Simulation summary

crystal; symmetry; system; theory; remark; result
monoclinic hafnium(IV) oxide; -; Be substitutional on Hf (Be_Hf), spin magnetic moments of 0 and 1 μB in charge states 0 and -1, respectively, metastable in charge state -1; HSE06; "it has rearranged away from the named sites; the same atoms are lower as another defect; one charge is never the lowest (negative U); one vibration describes it poorly; from an extrapolated curve; such values missed their lab check"; Huang-Rhys parameter for charge state 0, from the relaxed geometry of charge state -1 34
α-quartz silicon(IV) oxide; -; Zn substitutional on Si (Zn_Si), spin magnetic moments of 1 and 0 μB in charge states +1 and 0, respectively, metastable in charge state +1; HISS; "it has rearranged away from the named sites; the same atoms are lower as another defect; one vibration describes it poorly; such values missed their lab check"; "Huang-Rhys parameter for charge state +1, from the relaxed geometry of charge state 0 60; effective mode energy in charge state +1, one-dimensional +1/0 configuration coordinate 19 meV; Huang-Rhys parameter for charge state 0, from the relaxed geometry of charge state +1 100; effective mode energy in charge state 0, one-dimensional +1/0 configuration coordinate 16 meV; FWHM at 0 K of the luminescence from electron capture by a centre of charge +1 0.56 eV"
alpha-aluminum(III) oxide; -; Os substitutional on Al (Os_Al), net spin moment: 1 μB for charge -2, 0 μB for charge -3; HSE06; "one charge is never the lowest (negative U); one vibration describes it poorly; from an extrapolated curve; such values missed their lab check"; Huang-Rhys parameter for charge state -3, from the relaxed geometry of charge state -2 55
bixbyite diindium trioxide; Ia-3; O self-interstitial (O_i), spin magnetic moments of 0 and 1 μB in charge states +2 and +1, respectively, metastable in charge state +2; DD-r²SCAN; "one vibration describes it poorly; from an extrapolated curve; such values missed their lab check"; "Huang-Rhys parameter for charge state +2, from the relaxed geometry of charge state +1 37; Huang-Rhys parameter for charge state +1, from the relaxed geometry of charge state +2 120"
indium gallium zinc oxide; P2/m; Se substitutional on O (Se_O), cation-ordered model, O sublattice site surrounded by 1 Ga + 3 In at 2.15 Å on average, spin moment 0 μB at charge +6 and 1 μB at charge +5, higher-energy local minimum at charge +6; DD-r²SCAN; "it has rearranged away from the named sites; the same atoms are lower as another defect; a lower electronic state was found; one charge is never the lowest (negative U); an unsure charge correction; one vibration describes it poorly; such values missed their lab check"; "Huang-Rhys parameter for charge state +6, from the relaxed geometry of charge state +5 59; effective mode energy in charge state +6, one-dimensional +6/+5 configuration coordinate 46 meV; effective mode energy in charge state +5, one-dimensional +6/+5 configuration coordinate 25 meV"
beta-trisilicon tetranitride; P63/m; C substitutional on N (C_N), at the N site with 3 Si neighbors (average distance 1.73 Å), spin moment 0 μB in the +1 charge state and 1 μB in the 0 charge state; r²SCAN; "a lower electronic state was found; one vibration describes it poorly; such values missed their lab check"; "Huang-Rhys parameter for charge state +1, from the relaxed geometry of charge state 0 11; effective mode energy in charge state +1, one-dimensional +1/0 configuration coordinate 60 meV; Huang-Rhys parameter for charge state 0, from the relaxed geometry of charge state +1 72; effective mode energy in charge state 0, one-dimensional +1/0 configuration coordinate 45 meV; FWHM at 0 K of the luminescence from electron capture by a centre of charge +1 0.89 eV"
wurtzite aluminium nitride; -; N-on-Al antisite (N_Al), net spin moment: 1 μB for charge +1, 0 μB for charge 0; r²SCAN; "one vibration describes it poorly; such values missed their lab check"; "Huang-Rhys parameter for charge state +1, from the relaxed geometry of charge state 0 23; effective mode energy in charge state +1, one-dimensional +1/0 configuration coordinate 59 meV; Huang-Rhys parameter for charge state 0, from the relaxed geometry of charge state +1 12; effective mode energy in charge state 0, one-dimensional +1/0 configuration coordinate 67 meV"
diamond cubic Si; Fd-3m; Ta on Si's site, net spin 0 μB at charge +1 and 1 μB at charge 0; HSE06; "one vibration describes it poorly; such values missed their lab check"; "Huang-Rhys parameter for charge state +1, from the relaxed geometry of charge state 0 11; effective mode energy in charge state +1, one-dimensional +1/0 configuration coordinate 12 meV; Huang-Rhys parameter for charge state 0, from the relaxed geometry of charge state +1 43; effective mode energy in charge state 0, one-dimensional +1/0 configuration coordinate 12 meV"
monoclinic zirconium(IV) oxide; -; S substitutional on O (S_O), O site with 3 Zr ligands, mean bond length 2.09 Å, net spin moment 0 μB when the charge is +6 and 1 μB when it is +5, metastable geometry at charge +6; HISS; "it has rearranged away from the named sites; one charge is never the lowest (negative U); an unsure charge correction; one vibration describes it poorly; such values missed their lab check"; "Huang-Rhys parameter for charge state +6, from the relaxed geometry of charge state +5 89; effective mode energy in charge state +6, one-dimensional +6/+5 configuration coordinate 38 meV; Huang-Rhys parameter for charge state +5, from the relaxed geometry of charge state +6 55; effective mode energy in charge state +5, one-dimensional +6/+5 configuration coordinate 41 meV"
α-gallium mononitride; -; Au at an interstitial site (Au_i), spin magnetic moments of 0 and 1 μB in charge states +1 and 0, respectively, metastable in charge state +1; HSE06; "one vibration describes it poorly; from an extrapolated curve; such values missed their lab check"; Huang-Rhys parameter for charge state 0, from the relaxed geometry of charge state +1 50
zinc-blende InP; F-43m; vacancy of P, net spin 0 μB at charge +1 and 1 μB at charge 0; r²SCAN; "one charge is never the lowest (negative U); one vibration describes it poorly; such values missed their lab check"; "Huang-Rhys parameter for charge state +1, from the relaxed geometry of charge state 0 65; effective mode energy in charge state +1, one-dimensional +1/0 configuration coordinate 7 meV; Huang-Rhys parameter for charge state 0, from the relaxed geometry of charge state +1 64; effective mode energy in charge state 0, one-dimensional +1/0 configuration coordinate 7 meV; emission bandwidth at 0 K for hole capture by a center of charge 0 0.12 eV"
beta-Ga2O3; C2/m; interstitial C, net spin 1 μB at charge +3 and 0 μB at charge +2, in a metastable form at charge +2; r²SCAN; "one charge is never the lowest (negative U); one vibration describes it poorly; such values missed their lab check"; "Huang-Rhys parameter for charge state +3, from the relaxed geometry of charge state +2 55; effective mode energy in charge state +3, one-dimensional +3/+2 configuration coordinate 31 meV; effective mode energy in charge state +2, one-dimensional +3/+2 configuration coordinate 38 meV"
rock-salt magnesium monoxide; -; P substitutional on O (P_O), net spin moment: 1 μB for charge +2, 2 μB for charge +1; HSE06; "one charge is never the lowest (negative U); a lower electronic state was found; one vibration describes it poorly; such values missed their lab check"; "Huang-Rhys parameter for charge state +2, from the relaxed geometry of charge state +1 24; effective mode energy in charge state +2, one-dimensional +2/+1 configuration coordinate 69 meV; Huang-Rhys parameter for charge state +1, from the relaxed geometry of charge state +2 83; effective mode energy in charge state +1, one-dimensional +2/+1 configuration coordinate 37 meV; FWHM at 0 K of the luminescence from electron capture by a centre of charge +2 0.68 eV"